DFT results

We ran r2SCAN on KBaHgSb [P-43m] and found that its ΔEf is -0.8 eV per atom. When hexagonal CaH2 (relaxed from Cmcm) is calculated with HSE06, the calculated electronic band gap is 1.5 eV. We ran r2SCAN on MgCdZn2S4 [R3m] (-0.75% equibiaxial strain in (0001)) and found that its harmonic average of the effective mass of holes over crystal directions is 0.590 m₀, its total energy per atom referenced to zero strain is 1.035 meV/atom and its mean in-plane normal stress in the tension-positive convention is -0.909 GPa. We ran PET-OMat-S (machine-learned potential) on TiTaRh5Pt [Pmm2] and found that its atomic volume is 15 Å³ per atom. When Ta2Nb2MoP5 [P-6m2] (-2.25% uniaxial deformation along [11-20]) is calculated with BEEF-vdW, the density of states N(E) averaged over approximately EF ± 0.4 eV is 0.310 states/eV per atom. We ran r2SCAN on K2Ti4O9 [C2/m] (under an applied pressure of 8 GPa) and found that its atomic volume is 12 Å³ per atom. We ran HSE06 on Ti2Ni4ZnAl [P-3m1] (-3.6% uniaxial strain along [1-100], other dimensions held) and found that its density of states N(E) averaged over approximately EF ± 0.2 eV is 0.583 states/eV per atom, its total energy per atom referenced to zero strain is 13.26 meV/atom and its σ (uniaxial, tension positive) is -9.770 GPa. When C4H4O2 [P21] is calculated with DD-RSH-CAM, the calculated electronic band gap is 7.5 eV. We ran r2SCAN on NdAuIn3 [I4mm] and found that its density of states N(E) averaged over approximately EF ± 0.2 eV is 0.749 states/eV per atom, its spin polarization ratio near the Fermi energy is 62.89 % and its maximum atom-resolved spin moment is 3.099 μ_B. When Ca4Ga3Ge [Pmm2] (lattice fixed to that of Sr4Ga3Ge) is calculated with vdW-DF2, the calculated electronic band gap is 0.0 eV. We ran r2SCAN on Ba4Al [I4/m] and found that its C33 is 28.29 GPa, its C44 is 8.61 GPa and its Voigt-Reuss-Hill Poisson ratio ν_VRH is 0.251. We ran r2SCAN on Ca2RuBiO6 [C2/m] and found that its atomic volume is 14 Å³ per atom. When In2PbZrO6 [R3] (on the lattice of Sc2PbZrO6) is calculated with HSE06, the strong-absorption onset (α = 10 μm⁻¹) is 4.239 eV, the reflectance R at λ = 589 nm is 14.07 %, the refractive index n (λ = 589 nm) is 2.201, the extinction coefficient at 589 nm is 0.000, the refractive index n (λ = 193 nm) is 2.703 and the extinction coefficient at 193 nm is 1.115. When BeMnO2 [I-42d] (on the lattice of BeMgO2) is calculated with MACE-MPA-0 (machine-learned potential), the Voigt–Reuss–Hill shear modulus is 32.44 GPa, the modulus of elasticity (Hill average) is 91.59 GPa, the C11 is 233.3 GPa, the C12 is 191.1 GPa, the C13 is 162.0 GPa and the C33 is 161.1 GPa. When Rb2SrZn2S4 [C2/m] is calculated with PET-MAD-S 1.6 (machine-learned potential), the bulk modulus is 25 GPa. When C26H8I2F14N2O4 [P-1] is calculated with HSE06+D3(BJ), the bulk modulus is 9 GPa. When wurtzite CdSe [P63mc] (under +4.5% shear between [0001] and [11-20]) is calculated with r2SCAN, the effective mass of electrons is 0.10 m₀. When unstrained CdSe (wurtzite, P63mc) is measured, the electron mass is 0.13 m_e (300 K). When SiSn [P-3m1] (-1% uniaxial deformation along [11-20]) is calculated with CHGNet 0.3.0 (machine-learned potential), the atomic volume is 28 Å³ per atom. When BaNiGa2 [Cmcm] (+2.25% shear strain between [001] and [010]) is calculated with r²SCAN+SOC, the calculated electronic band gap is 0.0 eV. We ran PBEsol on monoclinic NbTe2 (-1.5% equibiaxial strain in (100)) and found that its density of states N(E) averaged over approximately EF ± 0.2 eV is 0.417 states/eV per atom, its total energy per atom referenced to zero strain is 3.347 meV/atom and its mean in-plane normal stress in the tension-positive convention is -1.266 GPa. When TaSi3C4 [Amm2] is calculated with SevenNet-0 (machine-learned potential), the Voigt–Reuss–Hill shear modulus is 82.36 GPa, the modulus of elasticity (Hill average) is 215.3 GPa, the Voigt-Reuss-Hill Poisson ratio ν_VRH is 0.307, the longitudinal wave speed cL in a polycrystal is 7.184 km s⁻¹, the polycrystalline shear wave velocity is 3.793 km s⁻¹ and the Debye characteristic temperature from elastic data is 561.6 K. When Sn3S [Pmm2] is calculated with r2SCAN, the reflectance R at λ = 589 nm is 54.97 %, the refractive index n (λ = 589 nm) is 2.726, the extinction coefficient at 589 nm is 3.215, the refractive index n (λ = 193 nm) is 0.892 and the extinction coefficient at 193 nm is 2.242. We ran SevenNet-l3i5 (machine-learned potential) on Pb2ZnSnTe4 [P2/m] and found that its Voigt–Reuss–Hill shear modulus is 13.57 GPa, its modulus of elasticity (Hill average) is 36.52 GPa, its Voigt-Reuss-Hill Poisson ratio ν_VRH is 0.345, its longitudinal wave speed cL in a polycrystal is 2.816 km s⁻¹, its polycrystalline shear wave velocity is 1.370 km s⁻¹ and its Debye characteristic temperature from elastic data is 144.6 K. When LuOF [R-3m] (on the lattice of TbOF) is calculated with r2SCAN (remark: doubtful), the harmonic average of the effective mass of holes over crystal directions is 3.872 m₀.